First-principles data

Crystal; Symmetry; Case; Functional; Remark; Result
gallium vanadium nitride (Ga3V3N8); P-6, hexagonal; -; PET-OMAD-S (machine-learned potential); -; "C44 35.02 GPa; Poisson's ratio (Voigt–Reuss–Hill average) 0.379; polycrystalline longitudinal sound velocity 6.962 km s⁻¹; speed of sound (shear waves, polycrystal) 3.073 km s⁻¹; Debye temperature ΘD from the average sound velocity 441.2 K"
gallium aluminum phosphide (Ga2AlP3); Imm2, orthorhombic; applied [001]–[100] shear of +6.75%; GGA-PBE; -; static relative permittivity 12.2
Mo2SeTe3; P3m1; -2.25% biaxial strain in the (0001) plane; PBE+D3(BJ); -; "lattice parameter a 3.362 Å; lattice parameter c 13.58 Å; crystal density 8.164 g/cm3; mean nearest-neighbour distance 2.644 Å; shortest Te–neighbor distance in the first coordination shell 2.695 Å; maximum first-shell Te–neighbour separation r_max 2.707 Å"
barium calcium arsenide (Ba2CaAs2); Cmc2_1, orthorhombic; ε_biax = +3.6% in the (001) plane; PBE+D3; doubtful: it includes the strain energy of another functional's geometry; strain-induced change in total energy 5.349 meV atom⁻¹